DFT results

HSE06 on r2SCAN geometries predicts that an In atom (bonded to 5 O; 3.56 Å from the defect) at an O vacancy holding two H (charge 0; as two H on metals; the missing O was bonded to 1 In, 1 Ga and 1 Zn; nearest metals Ga at 2.0 Å, Zn at 2.2 Å, In at 2.2 Å, Ga at 3.0 Å and Zn at 3.7 Å) in reduced-density amorphous InGaZnO4 (ρ = 4.75 g cm⁻³) (remark: such values missed their lab check, which had only other elements; a learned potential made the glass) has a C_Q (e²qQ/h) of ¹¹⁵In of 383 MHz. transition-state theory on rev-vdW-DF2//r2SCAN+rVV10 gives the reaction HfI4 → HfI3* + I* at a full inhibitor layer of butanethiol (bound by BuSH → C4H9S* + ½ H2; 6.1 per nm²), less one molecule per cell, on clean (111) facet of Cu (supercell area 1.48 nm², p_gas = 10 Pa) (remark: not checked against measurements; from a constrained structure, not a true saddle; includes a rearrangement of the surface; the inhibitors move aside, over an unknown barrier; the product can fall back, so it assumes a further step that takes 1 s; the top may be a constrained point on the way into the layer; with estimated vibrations) a log10(net TOF / s⁻¹) at 150 °C, without competing reactions of -15.5, a log10(net TOF / s⁻¹) at 250 °C, without competing reactions of -15.1 and a log10(net TOF / s⁻¹) at 350 °C, without competing reactions of -14.9.